Computed values

r2SCAN meta-GGA gives Ca2MgBe6Al3P9 in P63 a density of 2.42 g/cm^3, a formation energy ΔEcp relative to the most competing phases of 74 meV per atom and an atomization energy per atom of 4.02 eV per atom.

r2SCAN meta-GGA gives Cs₅KAsI₃ in C2/m an atomic volume of 53.8 Å3/atom.

r2SCAN meta-GGA gives Cr₃CoB₂ in Fmm2 a density of 7.26 g/cm^3, a formation energy ΔEcp relative to the most competing phases of 94 meV per atom, an atomization energy per atom of 4.78 eV per atom and a N(EF) of 0.49 per eV per atom.

r2SCAN meta-GGA gives CoZnB in P6/mmm an atomic volume of 11.8 Å3/atom.

r2SCAN meta-GGA predicts that the (112̄1) facet of Sc₂Au₄ZnAl in P3̄m1 has an E_surf of 1.44 J m-2.

r2SCAN+U+rVV10 predicts that Bi₂CoSnO₆ in P1̄ has a formation energy of -1.45 eV per atom.

r2SCAN meta-GGA predicts that NaBa₃Sr₆Gd₃PtTe₁₂ in P1 (remark: the magnetic order is undecided) has a magnetic moment of 0.88 μB/atom.

r2SCAN+U gives Cu₃VO₃ in P3̄ a density of 6.45 g/cm^3, a formation energy ΔEcp relative to the most competing phases of 43 meV per atom and a N(EF) of 0.08 per eV per atom.